- orthorhombic Al1 Cu1 Ni2(0 1 2) slab (Pmma): RPBE (remark: on (012), C next to Ni, O to Al, Cu and Ni) RPBE dissociative adsorption energy of CO (adjacent fragments) -0.08 eV